DFT results

wurtzite GaN [P63mc], Mn on Ga's site, charge +2, spin 1, about C3v symmetry, nucleus: Ga with 4 N at 1.94 to 1.96 Å, 5.53 Å from the atom with the most spin, mean of 3 alike
functional: r2SCAN on HSE06 geometries
remark: the isotropic part lacks core polarization; in a test radical the isotropic part was over 25% off the all-electron value
isotropic ⁶⁹Ga hyperfine coupling a: 2.22 MHz
axial ⁶⁹Ga hyperfine coupling b (A∥ = a + 2b): 0.14 MHz

beta-gallium oxide [C2/m, monoclinic], copper replacing gallium, charge 0, spin 1, on the Ga site with 6 O at a mean 2.00 Å, about Cs symmetry, nucleus: Ga with 6 O at 1.94 to 2.08 Å, 3.07 Å from the atom with the most spin, mean of 2 alike
functional: DD-PBE0 on HSE06 geometries
remark: the isotropic part lacks core polarization
isotropic ⁶⁹Ga hyperfine coupling a: -13.8 MHz
axial ⁶⁹Ga hyperfine coupling b (A∥ = a + 2b): 0.28 MHz